DFT results

Fr3CoH6 (Fm-3m) by r²SCAN → CBM effective mass 0.65 m_0
Ru2InP (Pmmn) by r²SCAN → reflectivity at 450 nm 46 %, reflectivity at 550 nm 42 %, reflectivity at 633 nm 42 %, reflectivity at 650 nm 43 %
Pd5AgGe (P4/mmm) by r²SCAN → per-atom electron population of the occupied Ge(4p) states 2.6, band center ε_4p − EF of occupied Ge states -4.29 eV
Y2Zn3Ga4Al (P-4m2) by r²SCAN → mean interband ε″ (800–2500 nm) 35
La5Ag2Al (I4/mcm) by r²SCAN → cell volume per atom 30.4 A^3/atom
Rh2InSn (P4/mmm) by r²SCAN → cell volume per atom 16.7 A^3/atom
Ti2SeS3 (Pm) by r²SCAN+rVV10 → imaginary part of the interband dielectric function at 0.5 eV 5.7, imaginary part of the interband dielectric function at 0.75 eV 9.9, imaginary part of the interband dielectric function at 1 eV 9.8, imaginary part of the interband dielectric function at 1.25 eV 12, imaginary part of the interband dielectric function at 1.5 eV 17, imaginary part of the interband dielectric function at 2 eV 17
Ta2W (C2/m) by r²SCAN (remark: metallic, and in good metals electrons carry most of the heat) → B/G 3.30, speed of sound (longitudinal) 4.33 km s⁻¹, sound velocity vT (shear mode) 2.01 km s⁻¹, average speed of sound 2.26 km s⁻¹, characteristic Debye temperature Θ 261 K, minimum lattice thermal conductivity κ_min 0.70 W/m-K
V6W3Ru (P21/m) by r²SCAN → dNN(V–Ru) 2.59 Å, shortest V–V distance 2.59 Å, dNN(V–W) 2.59 Å
La2MoO6 (P21/c) by r²SCAN+SOC → SOC-induced valence-band spin splitting 0.00 meV, spin-splitting coefficient αVB 0.00 eV Å, spin splitting ΔCB 0.00 meV, SOC-induced spin-splitting parameter α (conduction band) 0.00 eV Å
Ca3UO6 (P21/c) by r²SCAN → electric field gradient Vzz at U 20.4 ×10²¹ V/m², EFG asymmetry parameter η at the U site 0.53
Ti4VN5 (C2/m) by r²SCAN → magnetic moment per atom 0.00 μB per atom